DFT results

We ran DFT (PBEsol) on P on Se's site next to a vacancy of Se in 2H-WSe2 (P63/mmc) (2H polytype, at the measured lattice, charge 0, C3v symmetry) and found that its average P–W bond length over 3 bonds to the defect P is 2.366 angstrom.